rev-vdW-DF2 run on reaction Rh(acac)(CO)* → Rh(acac)* + CO* on Si-terminated MnP-type RhSi(011) (axes b < a < c), acac: acetylacetonate finished: Rh-C distance in the transition state (breaking bond) = 2.74 Å, magnitude of the transition state's imaginary frequency (rigid slab) = 56 cm-1, net Bader charge on the adsorbate in the transition state = -1.13 e, zero-point correction to the forward barrier = -0.01 eV
rev-vdW-DF2 run on elementary step Rh(C2H4)* + * → Rh* + C2H4* on Rh(111) finished: Rh-C distance in the transition state (breaking bond) = 2.78 Å, magnitude of the transition state's imaginary frequency (rigid slab) = 30 cm-1, net Bader charge on the adsorbate in the transition state = -0.04 e, zero-point correction to the forward barrier = -0.03 eV